Simulation summary

[ωB97M(2)//PBE0-D3(BJ)] gas-phase reaction Co(OAc)2 → Co(OAc) + OAc (remark: not checked against measurements): enthalpy of bond dissociation at 298 K = 467.1 kJ mol⁻¹
[PBEsol] O located at the Σ7 (321)[-111] symmetrical tilt grain boundary in body-centred cubic W, Γ = 1/0.94 atoms/nm² (remark: only its sign in r2SCAN was checked against measurements): Rice-Wang ΔW_sep per solute, no solute migration to a better surface site after cleavage (< 0 embrittling) = -2.31 eV
[r2SCAN] amorphous In-Ga-Zn-O (In:Ga:Zn = 2:1:1), 14 O atoms (those within 4 Å of the defect) at an O vacancy holding one H (charge +1; as H on metal; the missing O was bonded to 3 In and 1 Zn; nearest metals In at 1.9 Å, In at 2.2 Å, In at 2.3 Å, Ga at 3.5 Å and Zn at 3.5 Å) (remark: not checked against measurements; a learned potential made the glass; includes a lasting rearrangement of the glass; without the cell's charged background, about 0.2 eV higher per unit of positive charge): average O 1s XPS binding-energy shift (initial-state approximation, referenced to the same atoms without the defect) = 0.10 eV
[a mean-field microkinetic model on optB88-vdW//rev-vdW-DF2 (worse than guessing on published processes)] thermal ALD of Ru on Ru(10-11) from Ru(tmm)(CO)3, then HCOOH, doses: 10 Pa for 2 s then 100 Pa for 10 s, with 5 s purges, tmm: trimethylenemethane (remark: this model missed its lab check; the model has no sink for the precursor's carbon, so any that stays limits growth; no sign that the precursor is stable): ALD window upper limit (scan range 50–400 °C) = 400 °C
[a collision-limit estimate on PBE0-D3(BJ) with Lindemann falloff] gas-phase reaction NiCp(NO) → NiCp + NO (remark: not checked against measurements): log10 of an upper bound on the rate constant in s⁻¹ at 300 °C, in 100 Pa of N2 = -5.0
[r2SCAN+rVV10] clean Ge(001)-2×1, with its top layer of Si, reaction PH3(g) → PH2* + H* (dissociative adsorption) at the two atoms of one dimer (bare Si and bare Si), 2.56 nm² cell (remark: not checked against measurements): adsorption energy before reaction (negative if bound) = -1.27 eV, E(product) − E(separated reactants) = -2.41 eV
[HSE06-D3(BJ)//r2SCAN+rVV10 with a CCSD(T) cluster correction] hydroxylated (101) face of α-cristobalite (SiO2) bearing 4.9 Q³ silanols per nm², etch step (*O)3ZrF + HF(g) + H2O(g) → (*O)2ZrF2···*OH + H2O(g) (HF adding across the Zr-O back bond, with H2O as the proton's relay; Zr in place of the reacting Si atom), cell area 1.63 nm² (remark: r2SCAN+rVV10 missed its lab check on barriers; a better way to the gas may need less; a lower path may exist; no saddle was found): overall energy barrier (largest increase from any state to a subsequent one, including desorption) = 0.77 eV
[HSE06 on r2SCAN+rVV10 geometries] tetragonal Hf0.5Zr0.5O2:Sn (P42/nmc, Sn at 12.5% of cations), fully relaxed Hf14Zr14Sn4O64 supercell, one special quasi-random structure (remark: the same calculation in r2SCAN+rVV10 missed its lab check): energy referenced to the polar Pca21 structure = 37.1 meV per formula unit
[r2SCAN] underdense amorphous InGaZnO4 of density 5.53 g/cm³, O atom (bonded to 2 In and 1 Ga; to 2 In and 2 Ga without the defect; 2.53 Å from the defect) at an O vacancy (charge +2; the missing O was bonded to 1 In and 2 Ga; nearest metals In at 2.1 Å, Ga at 2.6 Å, Ga at 2.6 Å, In at 3.3 Å and Zn at 3.4 Å) (remark: such values missed their lab check; a learned potential made the glass): ¹⁷O QCC (C_Q) = 5.44 MHz, quadrupolar asymmetry parameter ηQ = 0.74
[r2SCAN + spin-orbit coupling + Boltzmann transport with a constant mean free path] La2Sn5 [Cmmm], r2SCAN structure, axes a < c < b (remark: not checked against measurements): three-axis-averaged transverse orbital Δρ/ρ(0) at Bℓ = 100 T nm (ℓ the mean free path) = 9.9 %, three-axis-averaged transverse orbital Δρ/ρ(0) at Bℓ = 1000 T nm (ℓ the mean free path) = 170 %, orbital contribution to the longitudinal magnetoresistance at Bλ = 100 T nm, averaged over x, y and z = 4.7 %, orbital contribution to the longitudinal magnetoresistance at Bλ = 1000 T nm, averaged over x, y and z = 44 %
[RPBE//rev-vdW-DF2] the reaction Mo(N(CH3)2)4* → Mo(N(CH3)2)3* + N(CH3)2* on Mo(110) precovered with 11.4 O per nm², 1.75 nm² cell (remark: the layer has a lower arrangement that the search missed; the saddle has no imaginary mode on a rigid slab; the layer rearranges into a higher form than its reference, and a lower one may exist; getting through the layer probably has a higher barrier; it binds differently on the clean surface): ΔΔE_TS (covered − clean, each vs. gas phase) = 2.29 eV
[r2SCAN + transition-state theory with r2SCAN vibrations] ScSi [Cmcm], Sc_Si-V_Si pair (remark: this method missed its lab check on diffusion in compounds; uses lower magnetic states in which it wasn't relaxed): log₁₀ of the defect's own diffusivity parallel to a (cm²/s, not multiplied by defect concentration) at 300 °C = -29.2
[r2SCAN (VASP)] BP [F-43m], In replacing B at the coherent twin interface with (111) twin plane, rotational twin, charge state 0: distance from In on the site closest to the fault plane to its nearest P neighbor = 2.319 angstrom, off-site shift Δr(In) at the site closest to the fault = 0.03 angstrom, Bader charge of In far from the fault = 0.8 e, shortest In–P bond length far from the fault = 2.317 angstrom, In off-site displacement (far from the fault plane) = 0.01 angstrom, relaxation volume far from the fault = 22.3 Å^3
[rev-vdW-DF2//r2SCAN+rVV10] a-Al2O3 (F coverage: 7.2 nm⁻²), reaction F* + HfCl4 → Cl* + HfFCl3, surface cell area 1.11 nm² (remark: not checked against measurements; one patch of a glass that a learned potential made; other bonds change too; the slab has a lower form): final-state energy with products adsorbed, relative to reactants at infinite separation = -1.30 eV, ΔE, separated reactants → separated products = 0.02 eV, energy required to desorb the gaseous product = 1.32 eV
[HSE06-D3(BJ)//r2SCAN+rVV10] fluorinated (10-10)-oriented wurtzite ZnO, fluorine areal density 11.9×10¹⁴ cm⁻², ligand transfer F* + GaCl3 → Cl* + GaFCl2, which hands Cl to a top Zn atom (originally bonded to 4 F and 1 O), 1.34 nm² supercell (remark: not checked against measurements; a surface atom is also pulled from its site; the surface is metastable, as it has a lower form): final-state energy before desorption, relative to the separated reactants = -1.27 eV
[PBEsol on rescaled r2SCAN geometries] NiSi2 [Fm-3m], unsupported (111) film with a thickness of 0.62 nm, made, 6-atomic-layer slab, Si-terminated on both sides, unrelaxed spacing of 0.78 Å to the subsurface Ni layer, ordered Cl adlayer of 8 atoms/nm² on the top surface (remark: not checked against measurements): chlorine adsorption energy ΔE_ads per adatom (referenced to ½ Cl2, negative if favorable, without zero-point correction) = -1.88 eV